AuIrY2 (space group Fm-3m) / DFT (PBE) / density: 10.84 g/cm³ / energy above competing phases: 18 meV/atom / cohesive energy: 5.52 eV/atom / states at Fermi level: 0.55 per eV per atom